Computed values

Q: What does r2SCAN meta-GGA give for monoclinic Y$_{2}$MnO$_{5}$ [C2/m]?
A: The shear modulus of elasticity is 66 GPa and the modulus of elasticity is 173 GPa.

Task: estimate the r²SCAN+rVV10 result for ZnBe2Se3 [Imm2].
Answer: shear modulus of elasticity 46 GPa and modulus of elasticity 114 GPa

Q: What does r2SCAN meta-GGA give for tetragonal Nb$_{3}$Tc$_{4}$Al$_{2}$ [I4/mmm]?
A: The shear modulus of elasticity is 115 GPa and the modulus of elasticity is 296 GPa.

Task: estimate the r²SCAN+rVV10 result for cubic KWO$_{3}$ [Pm$\bar{3}$m].
Answer: shear modulus of elasticity 140 GPa and modulus of elasticity 348 GPa

Task: estimate the r2SCAN meta-GGA result for Os2TiSi [Fm-3m].
Answer: shear modulus of elasticity 157 GPa and modulus of elasticity 400 GPa

Q: What does r²SCAN+rVV10 give for rhombohedral NaSbSe$_{2}$ [R$\bar{3}$m]?
A: The shear modulus of elasticity is 26 GPa and the modulus of elasticity is 65 GPa.

Q: What does DFT (PBEsol) give for Mg13Se7S6 [R-3]?
A: The shear modulus of elasticity is 48 GPa and the modulus of elasticity is 118 GPa.

Task: estimate the r²SCAN+rVV10 result for orthorhombic NaCuAl$_{2}$Te$_{4}$ [Pmn2$_{1}$].
Answer: shear modulus of elasticity 13 GPa and modulus of elasticity 35 GPa